DFT results

A Zn dopant on an Al site (ZnAl) in trigonal GaAlNAs (No. 156) (Zn doping level: 25%) was studied in DFT (PBE), where its density of states within about 0.4 eV of the Fermi level equals 0.108 states/eV per atom.